Computed values

regular Si-Si bond with added H and OH near the interface of nitrided SiO2 on Si(001), 1.2 Å into the Si from interface 1 by HSE06 hybrid DFT (remark: one site in one model) -> net spin moment (charge state +2) 0.00 μB
oxygen interstitial close to the SiO2/Si3N4 interface, 0.5 Å into the amorphous Si3N4 from interface 1, bonded to 2 Si at charge +1, bonded to 2 Si at charge -2 by HSE06 hybrid DFT (remark: one site in one model; the defect moves or rebonds away from this site; its depth differs with its charge) -> net spin moment (charge state -1) 1 μB, length of the O atom's shortest bond, to Si (charge state -1) 1.592 Å, intrinsic atomic orbital (IAO) charge of the O atom (charge state -1) -0.93 e, largest Hirshfeld spin of one atom, on N (charge state -1) 0.73 μB
interstitial H near the interface of SiO2 on Si0.5Ge0.5(001) strained to Si, 1.8 Å into the amorphous SiO2 from interface 1, bonded to 1 Si at charge +1, bonded to 1 Si at charge -1 by HSE06 hybrid DFT (remark: one site in one model) -> net spin moment (charge state 0) 1 μB, length of the H atom's shortest bond, to Si (charge state 0) 1.46 Å, intrinsic atomic orbital (IAO) charge of the H atom (charge state 0) -0.21 e, largest Hirshfeld spin of one atom, on Ge (charge state 0) 0.50 μB
H interstitial close to the Si(001)/Si4O5N2 interface, 0.1 Å into the Si from interface 1, bonded to 1 N at charge +1, bonded to 1 Si at charge -1 by HSE06 hybrid DFT (remark: one site in one model) -> net spin moment (charge state -1) 0.00 μB, length of the H atom's shortest bond, to Si (charge state -1) 1.543 Å, intrinsic atomic orbital (IAO) charge of the H atom (charge state -1) -0.21 e
one CH4 molecule on free-standing graphene with a six-atom hole (one ring) whose 6 rim atoms are replaced by N, in its physisorption well by r2SCAN+rVV10 (remark: the molecule can also react with the sheet) -> net spin moment 0.00 μB
N on S's site beside N on S's site in the same plane in free-standing monolayer 2H-MoS2 by HSE06 hybrid DFT (remark: such sites, shapes and spins missed their lab check) -> net spin moment (charge +1) 1 μB, net spin moment (charge 0) 0.0 μB, net spin moment (charge -1) 1 μB, net spin moment (charge -2) 0.0 μB
an O vacancy with added N near the interface of amorphous Al2O3 on amorphous InGaZnO4, 1.5 Å into the amorphous InGaZnO4 from interface 1 by HSE06 hybrid DFT (remark: one site in one model) -> net spin moment (charge state -1) 0.00 μB, length of the N atom's shortest bond, to Ga (charge state -1) 1.896 Å, intrinsic atomic orbital (IAO) charge of the N atom (charge state -1) -0.93 e
N-vacancy defect near the interface between Si2N2O and Si(001), 0.4 Å into the Si from interface 2, at a site bonded to 3 Si by HSE06 hybrid DFT (remark: one site in one model) -> net spin moment (charge state +3) 0.00 μB, shortest distance across the vacancy, Si-Si (charge state +3) 2.43 Å, largest Hirshfeld spin of one atom, on Si (charge state +3) 0.24 μB
V_O near the Al2O3/GaN(0001) interface, 1.7 Å into the amorphous Al2O3 from interface 2, the N face, (000-1), of GaN against Al2O3, at a site bonded to 3 Al by HSE06 hybrid DFT (remark: one site in one model) -> net spin moment (charge state +2) 0.00 μB, shortest distance across the vacancy, Al-Al (charge state +2) 3.28 Å
C dangling bond (three Si back bonds) near the interface of SiO2 with the polar faces of 4H-SiC, 1.0 Å into the 4H-SiC from interface 2, the C face, (000-1), of 4H-SiC against SiO2 by HSE06 hybrid DFT (remark: one site in one model) -> net spin moment (charge state -1) 0.00 μB, length of the C atom's shortest bond, to Si (charge state -1) 1.79 Å, intrinsic atomic orbital (IAO) charge of the C atom (charge state -1) -1.19 e
O vacancy with added N near the amorphous HfO2/amorphous In3GaZn2O8 interface, 0.1 Å into the amorphous HfO2 from interface 1 by HSE06 hybrid DFT (remark: one site in one model) -> net spin moment (charge state +4) 1 μB, length of the N atom's shortest bond, to O (charge state +4) 1.293 Å, intrinsic atomic orbital (IAO) charge of the N atom (charge state +4) 0.06 e, largest Hirshfeld spin of one atom, on N (charge state +4) 0.47 μB
missing O atom with 2 H atoms added, near the boundary of amorphous HfO2 on amorphous InGaZn4O7, 1.0 Å into the amorphous HfO2 from interface 1 by HSE06 hybrid DFT (remark: one site in one model) -> net spin moment (charge state 0) 0.00 μB